Calculated properties

formula & symmetry & case & functional & remark & result \\
\hline
rock-salt ScSe & #225 & ε$_{biax}$ = +1.5% in the (110) plane, all other strains zero & r²SCAN & - & average nearest-neighbor distance 2.751 Å; shortest center-to-vertex distance in the Se coordination polyhedron 2.751 Å; longest Se–X distance (X = first-shell neighbor) 2.771 Å \\
BaZrSi$_{2}$O$_{7}$ & #5 & cell parameters taken from SrZrSi$_{2}$O$_{7}$ & r²SCAN & - & average nearest-neighbor distance 1.733 Å; ⟨d⟩ from the Ba site to its 4 NNs 2.495 Å \\
HgSe & #154 & - & HSE & doubtful: two programs disagree under PBEsol & average nearest-neighbor distance 2.486 Å; shortest center-to-vertex distance in the Se coordination polyhedron 2.486 Å; longest Se–X distance (X = first-shell neighbor) 2.486 Å \\
InGa$_{3}$As$_{2}$Sb$_{2}$ & #160 & cell parameters taken from InAl$_{3}$As$_{2}$Sb$_{2}$ & r²SCAN & - & average nearest-neighbor distance 2.547 Å; ⟨d⟩ from the Ga site to its 4 NNs 2.591 Å \\